Simulation summary

crystal; case; theory; remark; ²⁹Si isotropic hyperfine coupling constant [MHz]; ²⁹Si anisotropic HFCC A_aniso (A∥ = A_iso + 2A_aniso) [MHz]
elemental silicon; S_Si-Cl_i complex, charge 0, spin 1/2, about Cs symmetry, nucleus: Si with 4 Si at 2.34 to 2.36 Å, 3.44 Å from the atom with the most spin, mean of 2 alike; HSE06; the isotropic part lacks core polarization; -24.1; 1.12